First-principles data

rev-vdW-DF2 predicts that adsorbed SiH2I on iPr-dad-precovered (0.6 nm⁻²) Ni/Si-terminated NiSi(111) (1.54 nm² cell, iPr-dad: 1,4-diisopropyl-1,4-diazabutadiene) has a shortest adsorbate-surface Si-Si bond length of 2.34 Å, an adsorbate Si–H bond length of 1.50 Å and an adsorbate Si–I bond length of 2.51 Å.
rev-vdW-DF2 predicts that SiH2CH3 adsorbed on Si-terminated NbSi2(10-12) precovered with 3.9 N(CH3)2 per nm² (1.53 nm² cell) (remark: the surface itself rearranges) has a shortest adsorbate-surface Si-Si bond length of 2.48 Å, a shortest Si–Nb bond length between adsorbate and surface of 2.62 Å, a shortest H–Nb bond length between adsorbate and surface of 1.86 Å, an adsorbate C–H bond length of 1.10 Å, an adsorbate C–Si bond length of 1.90 Å and a longest Si-H bond length in the adsorbate of 1.75 Å.